{"compound": "wurtzite aluminum nitride", "space_group": "P63mc", "system": "Co interstitial, charge state +1, 2 unpaired electrons", "method": "GGA-PBEsol", "smallest eigenvalue of the on-site force-constant matrix of Co [eV/Å²]": 8.3, "on-site IFC of Co (intermediate axis) [eV/Å²]": 19.1, "on-site spring constant k_max of cobalt in the direction of greatest stiffness [eV/Å²]": 19.1}